Within DFT-PBE, the (110) surface of γ-TiCu in P4/nmm (8.8 Å film) is found to have a work function of 4.3 eV.
Within DFT-r2SCAN, the v_Zr⁰ defect (4-fold site) in Zr₃GeO₈ in No. 121 (24-site supercell) is found to have a total spin magnetic moment of the cell of 4 μB and a maximum local spin moment of 0.691 μB.
A 2D sheet of Bi2Te3-type In₂Te₃ in No. 166 (3-layer-thick film) was studied in PBE+D3(BJ), where its mean nearest-neighbour distance equals 2.941 Å, its thickness excluding van der Waals radii equals 25.78 Å and its mean interlayer spacing ⟨d⟩ equals 9.436 Å.
Within DFT (LDA), InGaSe₂ in No. 186 (remark: doubtful: it includes the strain energy of another functional's geometry) is found to have an E_form of -0.5 eV per atom.